Simulation summary

Crystal, Symmetry, Case, Theory, Remark, Result
Ta2O5, "Cmmm, no. 65", "+1.6% [100] uniaxial strain, lateral dimensions fixed", GGA-PBE, -, harmonic mean of the directional hole effective masses 2.156 m₀
Cu2ZnSnS4, "I-4, no. 82", "(001)-plane biaxial strain: -2.4%, cell clamped out of plane", r²SCAN, -, strain energy E_s 13.20 meV per atom; mean in-plane stress (negative in compression) -4.521 GPa
cubic Na3SbS4, -, -, GW (G0W0 from PBE), -, calculated band gap E_g 3.4 eV
Al3B5N8, "Cm, no. 8", "+2% [100] uniaxial strain, lateral dimensions fixed", optB88-vdW, doubtful, harmonic mean of the directional hole effective masses 0.804 m₀
InGa2As2Sb, "P3m1, no. 156", uniaxial strain ε = +2.4% along [1-100], r²SCAN, -, volume per atom 27 Å^3/atom
Hf3Zr2N5, "Immm, no. 71", (100)-plane biaxial strain: +1%, r²SCAN, -, volume per atom 12 Å^3/atom
LaBiSc2O6, P4/mmm, -, SevenNet-0 (machine-learned potential), -, volume per atom 14 Å^3/atom
GaAl4P5, "Imm2, no. 44", at a pressure of 0.5 GPa, GGA-PBEsol, -, lattice constant a 3.860 angstrom; cell length b 19.29 angstrom; unit cell dimension c 5.451 angstrom; ρ_calc 2.722 g/cm³; average distance from each atom to its closest neighbor 2.360 angstrom